Q: What does r²SCAN give for orthorhombic Mg3Pd5O12 [Immm]?
A: The total magnetic moment per atom is 0.00 μB/atom.

Task: estimate the r2SCAN+rVV10 result for TlMn2Cr2O8 [Cmcm] (remark: the magnetic order is undecided).
Answer: total magnetic moment per atom 0.85 μB/atom

Task: estimate the r²SCAN result for cubic Ni4Cu3Al9 [Pm-3m].
Answer: total magnetic moment per atom 0.00 μB/atom

Q: What does r²SCAN give for Cu2Te [P21/c]?
A: The total magnetic moment per atom is 0.00 μB/atom.

Task: estimate the r²SCAN result for tetragonal KMgPO4 [I-4].
Answer: formation energy from the elements -2.68 eV atom⁻¹

Q: What does r2SCAN+rVV10 give for rhombohedral Hf8B3Te6 [R-3m]?
A: The ρ_calc is 10.43 g cm⁻³, the E_coh is 5.99 eV atom⁻¹ and the electronic DOS g(EF) is 0.427 per eV per atom.

Q: What does r²SCAN give for hexagonal TiFeGe [P-62m]?
A: The maximum local moment m_max is 2.29 μB, the μ_0M_s is 0.00 T, the absolute DOS spin polarization at EF is 0.0 % and the energy of the lowest non-ferromagnetic order relative to the ferromagnetic state is -86 meV per magnetic atom.

Q: What does r²SCAN give for GdAuAl [P-62m]?
A: The total magnetic moment per atom is 2.50 μB/atom.

Q: What does HSE give for monoclinic AgSe5 [C2]?
A: The calculated lowest direct bandgap is 1.43 eV.

Q: What does r2SCAN+U give for monoclinic NiMo2O6 [C2/m]?
A: The atomic volume is 12.0 Å3/atom.

Task: estimate the r²SCAN result for monoclinic Ag2CdFe2S5 [Cc].
Answer: ρ_calc 4.57 g cm⁻³, E_hull (compound itself excluded from the hull) 30 meV/atom and E_coh 3.58 eV atom⁻¹

Q: What does r2SCAN+U give for CaYMn2O6 [Pmc21]?
A: The formation energy from the elements is -2.81 eV atom⁻¹.

Task: estimate the r2SCAN+rVV10 result for hexagonal Li2CdAs2 [P63mc].
Answer: atomic volume 20.6 Å3/atom

Task: estimate the r²SCAN result for triclinic RbK3ZnO3 [P1].
Answer: formation energy from the elements -1.33 eV atom⁻¹

Task: estimate the r²SCAN result for hexagonal NaCu4TeSe3 [P-6m2] (spin-restricted).
Answer: atomic volume 20.9 Å3/atom

Q: What does r2SCAN+rVV10 give for triclinic PbF3 [P1]?
A: The calculated bandgap is 3.65 eV.

Q: What does HSE give for monoclinic CaSc3SbTe4 [P21/m]?
A: The calculated lowest direct bandgap is 0.49 eV.

Q: What does r²SCAN give for Tl3TaS4 [P63]?
A: The formation energy from the elements is -0.80 eV atom⁻¹.

Q: What does r2SCAN+D4 give for monoclinic (PI3)(NH3) [Cm]?
A: The ρ_calc is 3.57 g cm⁻³.

Task: estimate the r²SCAN result for Ti4Fe4H [I4/mmm].
Answer: ρ_calc 6.21 g cm⁻³, E_coh 4.64 eV atom⁻¹ and electronic DOS g(EF) 0.491 per eV per atom

Q: What does r²SCAN give for tetragonal InBr2 [I41/a]?
A: The atomic volume is 36.0 Å3/atom.

Task: estimate the GGA-PBE result for orthorhombic La3Sn4 [Cmcm].
Answer: ρ_calc 6.72 g cm⁻³, E_hull (compound itself excluded from the hull) 5 meV/atom, E_coh 4.39 eV atom⁻¹ and electronic DOS g(EF) 0.46 per eV per atom

Q: What does r2SCAN+U give for triclinic Pb2HfMoO6 [P-1]?
A: The shear modulus G is 77 GPa and the Young's modulus is 200 GPa.

Task: estimate the GGA-PBE result for orthorhombic MgPdSn [Pnma].
Answer: total magnetic moment per atom 0.00 μB/atom